Simulation summary

At the PET-MAD-S 1.6 (machine-learned potential) level, Mg5CdO6 (space group C2/m) (+1.5% biaxial strain in the (001) plane) shows a volume per atom of 10.2 Å3/atom.

At the PBEsol level, an ultrathin sheet of ordered W$_{0.5}$Mo$_{0.5}$O$_{3}$ (in-plane ε$_{xx}$ = ε$_{yy}$ = +2.4%) (remark: doubtful) shows an ionization potential (IP) of 8.34 eV.